Ru(acac)2(CO)2 adsorbed on Ru(10-15) precovered with 10.6 B per nm², 1.69 nm² cell, acac: acetylacetonate by optB88-vdW//rev-vdW-DF2 (remark: the same calculation in rev-vdW-DF2 missed its lab check on clean surfaces; the surface itself rearranges; an adsorbed state may be short-lived; the search may have missed a lower arrangement of the layer; the clean surface was searched harder than the layer; it binds differently on the clean surface) => change in adsorption energy relative to the clean surface (positive = weaker binding) 0.67 eV
Rh(CH2CHCH2)3 on H/Rh(111) at an H precoverage of 12.7 atoms/nm², 1.57 nm² cell by optB88-vdW//rev-vdW-DF2 (remark: the same calculation in rev-vdW-DF2 missed its lab check on clean surfaces; an adsorbed state may be short-lived; it may split as it lands; it binds differently on the clean surface) => change in adsorption energy relative to the clean surface (positive = weaker binding) 0.63 eV
adsorbed Si2H6 on the Si-terminated (111) surface of C54-phase TiSi2 at a CH3 precoverage of 10.3 nm⁻², 1.36 nm² cell by RPBE//rev-vdW-DF2 (remark: the same calculation in rev-vdW-DF2 missed its lab check on clean surfaces; the surface itself rearranges; the layer rearranges into a lower form than its reference; an adsorbed state may be short-lived; the layer has a lower arrangement that the search missed; may include a further rebuilding of the surface; it binds differently on the clean surface) => change in adsorption energy relative to the clean surface (positive = weaker binding) -0.04 eV
MoO2Br2 on Br/Mo(321) at an Br precoverage of 6.3 atoms/nm², 1.11 nm² cell by RPBE//rev-vdW-DF2 (remark: the same calculation in rev-vdW-DF2 missed its lab check on clean surfaces; the layer rearranges into a higher form than its reference, and a lower one may exist; an adsorbed state may be short-lived; it may split as it lands) => change in adsorption energy relative to the clean surface (positive = weaker binding) 3.58 eV
(CH3)3CNH2 adsorbed on the (111) face of iridium with an existing adlayer of 3.1 acac/nm², 1.61 nm² cell, acac: acetylacetonate by r2SCAN+rVV10//rev-vdW-DF2 (remark: the same calculation in rev-vdW-DF2 missed its lab check on clean surfaces; the layer rearranges into a higher form than its reference, and a lower one may exist; the layer has a lower arrangement that the search missed; the search may have missed a lower arrangement of the layer; the clean surface's cell may differ in width) => change in adsorption energy relative to the clean surface (positive = weaker binding) 1.13 eV
Co(acac)3 adsorbed on Si-terminated CoSi2(111) precovered with 4.0 CH3 per nm², 1.49 nm² cell, acac: acetylacetonate by optB88-vdW//rev-vdW-DF2 (remark: the same calculation in rev-vdW-DF2 missed its lab check on clean surfaces; it binds differently on the clean surface) => change in adsorption energy relative to the clean surface (positive = weaker binding) 0.01 eV
SiH3CH3 on Si-terminated NbSi2(10-12) with 9.1 Cl atoms per nm² preadsorbed, 1.53 nm² cell by r2SCAN+rVV10//rev-vdW-DF2 (remark: the same calculation in rev-vdW-DF2 missed its lab check on clean surfaces; the surface itself rearranges; an adsorbed state may be short-lived; the layer has a lower arrangement that the search missed; the search may have missed a lower arrangement of the layer; may include a further rebuilding of the surface; it binds differently on the clean surface) => change in adsorption energy relative to the clean surface (positive = weaker binding) 0.59 eV
WCl6 adsorbed on Si-terminated tetragonal WSi2(112) precovered with 3.2 N(CH3)2 per nm², 1.24 nm² cell by RPBE//rev-vdW-DF2 (remark: the same calculation in rev-vdW-DF2 missed its lab check on clean surfaces; it may split as it lands; an adsorbed state may be short-lived) => change in adsorption energy relative to the clean surface (positive = weaker binding) 1.13 eV
SiH2I2 adsorbed on Si-terminated Mo3Si(110) precovered with 8.9 Cl per nm², 1.35 nm² cell by RPBE//rev-vdW-DF2 (remark: the same calculation in rev-vdW-DF2 missed its lab check on clean surfaces; it may split as it lands; an adsorbed state may be short-lived; it binds differently on the clean surface) => change in adsorption energy relative to the clean surface (positive = weaker binding) 1.11 eV
Al(N(CH3)2)3 adsorbed on Al-terminated RuAl(100) precovered with 1.9 dmbd per nm², 1.61 nm² cell, dmbd: 2,3-dimethylbutadiene by rev-vdW-DF2 (remark: this method missed its lab check on clean surfaces; it binds differently on the clean surface) => change in adsorption energy relative to the clean surface (positive = weaker binding) 2.25 eV
MoCl5* on Si-terminated tetragonal MoSi2(112) with Cl* preadsorbed at 4.8 nm⁻², 1.24 nm² cell by rev-vdW-DF2 (remark: this method missed its lab check on clean surfaces; the surface itself rearranges; the layer rearranges into a higher form than its reference, and a lower one may exist; it may split as it lands; an adsorbed state may be short-lived) => change in adsorption energy relative to the clean surface (positive = weaker binding) 2.18 eV
Si2H6 adsorbed on Si-terminated IrSi(011) (axes b < a < c) precovered with 2.5 CH2CHCH2 per nm², 1.57 nm² cell by RPBE//rev-vdW-DF2 (remark: the same calculation in rev-vdW-DF2 missed its lab check on clean surfaces; it may split as it lands; an adsorbed state may be short-lived; it binds differently on the clean surface) => change in adsorption energy relative to the clean surface (positive = weaker binding) -0.05 eV
SiH3N(CH3)2 adsorbed on Ni-terminated δ-Ni2Si(100) (axes b < a < c) precovered with 13.4 Si per nm², 1.05 nm² cell by RPBE//rev-vdW-DF2 (remark: the same calculation in rev-vdW-DF2 missed its lab check on clean surfaces; the surface itself rearranges; an adsorbed state may be short-lived; it may split as it lands; the clean surface was searched harder than the layer; it binds differently on the clean surface) => change in adsorption energy relative to the clean surface (positive = weaker binding) 1.27 eV